Formula	Space group	System	Theory	Remark	Result
the reaction N2H4* → 2 NH2* on Rh(111) precovered with 1.3 acac per nm²	-	1.57 nm² cell, acac: acetylacetonate	rev-vdW-DF2	this method missed its lab check on clean surfaces' barriers	activation barrier from the adsorbed reactant 0.50 eV; reverse activation barrier from the separately adsorbed products 1.62 eV
dangling bond of N3≡Ga• type near the SiO2 interface with both polar faces of GaN	-	0.7 Å into the GaN from interface 1, the Ga face, (0001), of GaN against SiO2, total charge 0, reaction: among the atoms of Ga• + HCl, a step that breaks O-H and forms Ga-Cl	LC-ωPBE	one path at one site in one model; a more direct path may be much lower; an end point may not be fully relaxed; no saddle lies above both ends; not checked against measurements	energy of the transition state relative to the neutral dangling bond alone and HCl in the gas 0.76 eV
beta-Ga2O3	C2/m, monoclinic	Sb_Ga, Ga_oct site, charge state +2, n_def = 1 × 10²⁰ cm⁻³, scattering by free carriers not included	HSE06 (partly with r²SCAN force constants) + T-matrix and Boltzmann transport	the same calculation in r2SCAN missed its lab check on dopants that give free carriers; the defect's scattering is probably a little low	mean phonon-defect scattering rate (1.5 THz) 1.1 ns⁻¹; mean phonon-defect scattering rate (2 THz) 6.1 ns⁻¹; mean phonon-defect scattering rate (3 THz) 29 ns⁻¹; mean phonon-defect scattering rate (4 THz) 64 ns⁻¹; mean phonon-defect scattering rate (6 THz) 55 ns⁻¹
a free-standing (110) film of 12 cation layers cut from rock salt (Fm-3m) AlN	-	bare	r²SCAN+rVV10	the same calculation in HSE06 missed its lab check; the k-mesh can miss a band edge	ionisation energy (from the bulk band edge, mean of both faces) 5.57 eV
gas-phase dissociative electron attachment e⁻ + Rh(NMe2)3 → Rh(NMe2)2 + NMe2⁻	-	-	B2GP-PLYP-D3(BJ)//ωB97X-D3(BJ)	not checked against measurements	thermochemical threshold energy at 0 K 2.28 eV
pyrite-type NiP2	-	-	RPBE//rev-vdW-DF2	not checked against measurements	harmonic enthalpy of formation at 298 K (from solid Ni and black phosphorus) -0.369 eV/atom
wurtzite Al0.75Sc0.25N with Mg on 8.33% of the cation sites and Si on 8.33% of the cation sites	-	stress-free, one quasi-random Al28Sc12Si4Mg4N48 cell	PBEsol	the same calculation in r2SCAN+rVV10 missed its lab check	electromechanical coupling kt² 18.3 %
the reaction IrO* → Ir* + O* on Ir(111)	-	-	optB88-vdW//rev-vdW-DF2	the same calculation in rev-vdW-DF2 missed its lab check; a much lower path may exist	activation barrier from the adsorbed reactant 1.69 eV
adsorbed Si2H6 + adsorbed Cl → adsorbed SiH3SiH2 + adsorbed HCl on Si-terminated C54-TiSi2(111)	-	-	RPBE//rev-vdW-DF2	not checked against measurements	reaction energy (each species adsorbed separately) 0.49 eV
interstitial N segregated to the RuAl(110)/TiN(111) interface with Ti termination of the TiN	-	solute coverage 1 atom per 1.64 nm², 13:21 coincidence cell, 11.3° rotation, TiN strained 1.7% and -1.2%	r2SCAN	not checked against measurements; an idealized interface, with no sites tried inside the TiN; the conductor would break within itself first	free-surface segregation energy from an interstitial site in bulk RuAl (negative if bound) (solute on the RuAl fracture surface) -1.38 eV
oxidation by aqueous H2O2 of the Si–Si bond in silicon modeled as a SiH2(OH)–Si(OH)3 cluster	-	+3 explicit H₂O, c(etchant) = 1 mol/L, stepwise oxidation, alternative to the most favorable path found	ωB97M-V/SMD//B3LYP-D4	this method missed its lab check	Gibbs energy barrier at 25 °C (largest rise from the reactants or any minimum reached first) 90.5 kJ/mol
aqueous [Sc(NO3)(H2O)5]²⁺	-	pentagonal bipyramidal, singlet, ligand bound by 2 O; ligand, in any protonation state: nitrate	ωB97M-V/SMD//B3LYP-D4 with 12 explicit outer waters	a species may have a lower form	total intrinsic atomic orbital charge on the outer waters 0.79 e
reaction Si(CH3)(N(C(CH3)(NCH3))(CH3))* → SiN(C(CH3)(NCH3))(CH3)* + CH3* on Co(0001)	-	-	RPBE//rev-vdW-DF2	not checked against measurements	reaction energy (each species adsorbed separately) 0.22 eV
m-HfO2(-111), initially bare, θ(HBr) = 1.5 nm⁻²	-	removal of one surface atom as H2O(g), in-plane supercell area: 1.31 nm2	r²SCAN+rVV10	not checked against measurements; an upper bound	removal energy (at the easiest site found, with any ligands taken from the surface) 2.85 eV
wurtzite Al0.67Sc0.33N alloyed with Y at 8.33% of the cation sites	-	relaxed lattice parameters and positions (zero stress), one Al28Sc16Y4N48 SQS, no configurational averaging	r²SCAN+rVV10	-	effective coordination number of Al 4.0; mean bond length of Al 1.915 Å; effective coordination number of Sc 4.0; mean bond length of Sc 2.087 Å; effective coordination number of Y 4.1; mean bond length of Y 2.215 Å
Cu	Fm-3m, cubic	unsupported 0.25-nm-thick nanosheet with (110) faces, made, 2 monolayers, 300 K, transport along [001]	PBEsol on rescaled r²SCAN geometries	not checked against measurements	ballistic conductance per width 4.44 G₀/nm; ballistic conductance per cross-sectional area 1.37 ×10¹⁵ S/m²; ratio to the bulk's ballistic conductance per area 1.22; ratio to the bulk's conductivity (at the same constant relaxation time) 1.19
gas-phase dissociative ionization e⁻ + V(O)Me → VO⁺ + CH3 + 2 e⁻	-	-	PBE0-D3(BJ)//ωB97X-D3(BJ)	not checked against measurements	thermochemical threshold energy at 0 K 9.64 eV
a-InGaZnO4 (cooling rate 3 K/ps)	-	In atom (bonded to 7 O; 3.68 Å from the defect) at interstitial H (charge -1; as H on metal; nearest metals Zn at 1.8 Å, Zn at 2.0 Å, Ga at 2.0 Å, Ga at 2.8 Å and Zn at 3.1 Å)	r2SCAN	such values missed their lab check, which had only other elements; a learned potential made the glass; usually not the lowest form at this charge	quadrupole coupling C_Q of ¹¹⁵In 154 MHz; field-gradient asymmetry η 0.84
gas-phase transition state leading from WF6 + C6H5OH to W(OC6H5)F5 + HF	-	singlet path; second reactant: a molecular model of a phenolic hydroxyl; surface modeled: an oxidised carbon mask, or a resist	ωB97X-D3(BJ)	-	H-F distance (forming bond) 1.07 Å; H-F Mayer bond order (forming bond) 0.60
vacuum-separated Hf0.5Zr0.5O2 (011) slab containing 8 cation planes and constructed from the non-centrosymmetric orthorhombic structure (space group Pca2_1)	-	c-axis polarization, alternating hafnium and zirconium planes, uptake of 2 OH⁻ per 37 Å² on the positive face and as many H⁺ on the negative face	r²SCAN+rVV10	not checked against measurements	mean bond length in cation layer 1 (counted from the polarization's positive face) 2.092 Å; mean bond length in cation layer 2 (counted from the polarization's positive face) 2.132 Å; mean bond length in cation layer 3 (counted from the polarization's positive face) 2.133 Å; mean bond length in cation layer 4 (counted from the polarization's positive face) 2.150 Å; mean bond length in cation layer 5 (counted from the polarization's positive face) 2.156 Å; mean bond length in cation layer 6 (counted from the polarization's positive face) 2.147 Å
the gas-phase reaction CH3C(O)CHO → CH3CO + HCO	-	-	optB88-vdW//PBE0-D3(BJ)	not checked against measurements	reaction enthalpy at 298 K 281.5 kJ/mol
gas-phase dissociative ionization e⁻ + AlH2Ph → AlH2⁺ + Ph + 2 e⁻	-	-	ωB97M-V//ωB97X-D3(BJ)	not checked against measurements	thermochemical threshold energy at 0 K 11.02 eV
amorphous 1:1:2 indium-gallium-zinc oxide	-	O atom (bonded to 2 In and 1 Zn; 2.73 Å from the defect) at interstitial H (charge -1; as H on metal; nearest metals In at 1.8 Å, In at 2.0 Å, In at 2.9 Å, Zn at 3.0 Å and Zn at 3.0 Å)	HSE06 on r²SCAN geometries	such values missed their lab check; a learned potential made the glass; usually not the lowest form at this charge; includes a lasting rearrangement of the glass	quadrupole coupling C_Q of ¹⁷O 5.69 MHz
wurtzite Al0.75Sc0.25N alloyed with B at 8.33% of the cation sites	-	(0001) film, ε_xx = ε_yy = -2%, single SQS cell (Al32Sc12B4N48)	r²SCAN+rVV10	-	effective coordination number of Al 4.0; mean bond length of Al 1.883 Å; effective coordination number of B 2.9; mean bond length of B 1.503 Å; effective coordination number of Sc 3.9; mean bond length of Sc 2.055 Å
gas-phase reaction GeH3(iBu) → GeH3 + iBu	-	-	ωB97M-V//PBE0-D3(BJ)	-	bond dissociation enthalpy at 298 K 311.7 kJ/mol; Gibbs energy of reaction at 298 K and 1 bar 261 kJ/mol; Gibbs energy of reaction at 500 K and 1 bar 225 kJ/mol; Gibbs energy of reaction at 700 K and 1 bar 189 kJ/mol
(0001)-oriented wurtzite Al0.67Sc0.33N between shorted (111)-oriented platinum electrodes	-	8 cation planes thick, ordered alloy with zigzag chains of the rarer cation, at -2% biaxial strain, fcc Pt strained to fit the film, abrupt single-domain model	r²SCAN+rVV10	not checked against measurements	out-of-plane zero-field polarization of the structure in the film's middle (counted from the layered hexagonal structure) 120.9 μC/cm²; electric displacement field in the film's middle 122.1 μC/cm²; out-of-plane strain in the film's middle (relative to the bulk at the same in-plane lattice) 0.1 %; mean out-of-plane polar cation-anion offset in the bulk 0.57 Å
an isolated pair of neutral Sr and Sn atoms	-	lowest electronic state found, relative to the separate atoms	scalar-relativistic CCSD(T)	not checked against measurements	interaction energy (2.6 Å apart) -0.043 eV; interaction energy (2.8 Å apart) -0.740 eV
clean (0001) facet of Ru	-	tetrakis(dimethylamido)hafnium adsorbed on a full inhibitor layer of methoxytrimethylsilane (bound by SiMe3(OMe) → SiC4H11O* + ½ H2; 2.5 per nm²), 1.57 nm² periodic slab model	r²SCAN+rVV10	-	shortest distance from the molecule's Hf to an inhibitor's H 2.99 Å; height of the precursor's Hf above the undisturbed layer's top heavy atom 2.8 Å; net Bader charge of the adsorbed molecule 0.02 e
adsorbed AlI on Al-terminated θ-CuAl2(001)	-	-	r²SCAN+rVV10//rev-vdW-DF2	the same calculation in rev-vdW-DF2 missed its lab check	adsorption energy (negative if bound) -2.22 eV; formation energy (against Al(s), HI(g) and H2(g)) -1.36 eV
Si nitride Si-N bond cleavage by F⁻ (Si(NH2)2F-NHSiH3 cluster, water as solvent)	-	microsolvated by 4 extra waters, 1 mol/L etchant, associative route	LC-ωPBE-D3(BJ)/SMD//B3LYP-D4	this method missed its lab check; the change with temperature is unreliable; probably overstates the barrier, as another protonated group would leave first; ωB97M-V's Si-N barriers are far below those from measured etch rates	log10 of the Eyring rate per bond in s⁻¹ (80 °C, 1 mol/L of etchant) -0.1
gas-phase ion-pair formation e⁻ + i-C3F7OCH3 → i-C3F7⁻ + OCH3⁺ (rearranged) + e⁻	-	parent molecule: heptafluoroisopropyl methyl ether	B2GP-PLYP-D3(BJ)//ωB97X-D3(BJ)	not checked against measurements	thermochemical threshold energy at 0 K 8.52 eV
Cu_5 cluster on the clean RuO2(110) surface	-	most favorable adsorption geometry found, cluster unreacted with the surface	PBEsol	the same calculation in r2SCAN+rVV10 missed its lab check; the slab's magnetism may be an artefact	binding energy per atom against isolated adatoms (positive if bound) 0.94 eV; energy to detach one atom as an isolated adatom 1.15 eV; energy per atom relative to the bulk metal 0.67 eV; binding energy per atom against free atoms (positive if bound) 3.40 eV; energy to split into adsorbed clusters of 3 and 2 atoms 1.14 eV